Ti<sub>6</sub>PdIn (Pm-3) by r²SCAN => DOS at E<sub>F</sub> 1.05 per eV per atom
SrIn4Ga3 (P4/mmm) by r²SCAN => DOS at E<sub>F</sub> 0.29 per eV per atom